Simulation summary

film of tetragonal Na2HgO2 (001) on tetragonal BaTiO3 (110) | r²SCAN+rVV10 with HSE06 band edges | valence band offset ΔE_v (positive if lower in the substrate): 1.11 eV | conduction band offset ΔE_c (positive if lower in the substrate): 0.613 eV
InAs/AlAs0.125Sb0.875 heterojunction on a (001) GaSb substrate | HSE06 + spin-orbit coupling | conduction band offset ΔE_c (positive if lower in the first layer): 1.38 eV | valence band offset ΔE_v (positive if lower in the second layer): -0.131 eV | computed band gap E_g of the first layer: 0.263 eV | computed band gap E_g of the second layer: 1.51 eV
α-MoB (001) on top of cubic CaO (100) | r²SCAN+rVV10 with HSE06 band edges (remark: this method failed a lab check: a barrier's change between two metals on one substrate) | n-type Schottky barrier: 2.56 eV | p-type Schottky barrier: 2.75 eV
K0.5Ag0.5NbO3/NaSbO3 heterojunction on a (001) NdGaO3 substrate | a dielectric-dependent hybrid + spin-orbit coupling | valence band offset ΔE_v (positive if lower in the second layer): 1.48 eV | computed band gap E_g of the first layer: 2.43 eV | computed band gap E_g of the second layer: 3.60 eV
Ti3MoN (Pm-3m) | r²SCAN | first-step mass gain due to Mg uptake: 71.9 %
WC-type ZrTe (10-11) on top of hexagonal GaN (10-10), fit 2 | r²SCAN+rVV10 (remark: this method failed a lab check: work of separation) | work of separation (WoS): 2.46 J/m^2
film of monoclinic ScNbO4 (010) on rhombohedral InGaZnO4 (11-20) | r²SCAN+rVV10 with HSE06 band edges | valence band offset ΔE_v (positive if lower in the substrate): -0.374 eV | conduction band offset ΔE_c (positive if lower in the substrate): 1.78 eV
film of rhombohedral GeTe (11-20) on orthorhombic YF3 (010) | r²SCAN+rVV10 with HSE06 band edges | valence band offset ΔE_v (positive if lower in the substrate): 6.13 eV | conduction band offset ΔE_c (positive if lower in the substrate): -3.48 eV
CaSb (P63/mmc) | r²SCAN | formation energy: -1.1 eV atom⁻¹
cubic BaF2 (110) on top of tetragonal AcOBr (001) | r²SCAN+rVV10 | work of separation (WoS): 0.221 J/m^2 | shortest interatomic distance across the interface: 3.27 Å | potential step due to the interface dipole: -0.535 eV
film of orthorhombic MoO3 (100) on hexagonal InN (11-20), fit 2 | r²SCAN+rVV10 with HSE06 band edges | valence band offset ΔE_v (positive if lower in the substrate): -2.37 eV | conduction band offset ΔE_c (positive if lower in the substrate): 0.145 eV
orthorhombic Ru5Si3 (010) on top of tetragonal SnF4 (001) | r²SCAN+rVV10 | shortest interatomic distance across the interface: 1.67 Å | potential step due to the interface dipole: -2.47 eV
hexagonal Pt2Ge (10-10) on top of cubic ZnS (110) | r²SCAN+rVV10 (remark: this method failed a lab check: work of separation) | work of separation (WoS): 1.12 J/m^2
rock-salt MgO (100) on top of orthorhombic RuP2 (101) | r²SCAN+rVV10 | work of separation (WoS): 0.852 J/m^2 | shortest interatomic distance across the interface: 2.65 Å | potential step due to the interface dipole: -1.47 eV
Pnma YAlO3(001) on P2/c YTaO4(001) | r²SCAN+rVV10 | work of separation (WoS): 2.22 J/m^2 | shortest interatomic distance across the interface: 1.84 Å | potential step due to the interface dipole: -1.08 eV
film of cubic MgS (100) on orthorhombic CsPbBr3 (010) | r²SCAN+rVV10 with HSE06 band edges | valence band offset ΔE_v (positive if lower in the substrate): -0.0519 eV | conduction band offset ΔE_c (positive if lower in the substrate): 2.12 eV